First-principles data

1. Nb2Ru3In in P4/mmm, (110) surface, 9.0 Å film: HSE06 work function 4.59 eV
2. CoCu2Ni(11-20) surface in No. 160, 7.4 Å thick film: HISS (remark: doubtful) work function 4.22 eV